Computed values

With DD-r²SCAN, we obtain for the Se$_\text{As}$-Cu$_\text{Ga}$ associate in zinc-blende GaAs (ground-state configuration in each charge state) an E(0/1-) - E$_{VBM}$ of 0.31 eV, a pressure coefficient of the (0/-1) charge transition level with respect to the valence band edge of -2 meV/GPa and a d(E$_{C}$ − E$_{T}$)/dp, 0/-1 level of 116 meV/GPa.

Calculations on the P$_\text{Al}$ defect in wurtzite AlN (M$_{tot}$ = 0 μ_B at q = 0, M$_{tot}$ = 1 μ_B at q = -1) with r2SCAN (remark: one charge is never the lowest (negative U); this method missed its lab check) yield an E(0/1-) - E$_{VBM}$ of 4.23 eV and an E$_{CBM}$ - E(0/1-) of 0.68 eV.

With HSE06, we obtain for the Ta$_\text{i}$ defect in wurtzite GaN (M$_{tot}$ = 1 μ_B at q = +4, M$_{tot}$ = 0 μ_B at q = +3, metastable state at q = +4) (remark: the same atoms are lower as another defect; an unsure charge correction) an E(4+/3+) - E$_{VBM}$ of 0.73 eV and an E$_{CBM}$ - E(4+/3+) of 2.49 eV.

Calculations on the Na$_\text{Zr}$ defect in ferroelectric orthorhombic ZrO$_{2}$ with G0W0@r²SCAN + r²SCAN relaxation energies (remark: the host's gap may be too narrow; the carriers probably lie mostly on the host's atoms; a doubtful quasiparticle; not converged with the cell's size; not checked against measurements) yield an E(1+/1-) - E$_{VBM}$ of 1.05 eV.